r2SCAN predicts that a Si dangling bond (backed by three Si, a centre of the Pb family) near the interface of SiO2 on Si0.75Ge0.25(110) coherently strained to Si (0.9 Å into the Si0.75Ge0.25 from interface 1, total charge +1, reaction: Si-H → bare Si + H in a nearby bond) (remark: one path at one site in one model; the same calculation in HSE06 missed its lab check) has an energy of the transition state relative to the neutral passivated site alone and a hole at the valence-band edge of Si0.75Ge0.25 of 2.77 eV and a relative energy of the final state, referenced to the neutral passivated site and a Si0.75Ge0.25 VBM hole of 2.08 eV.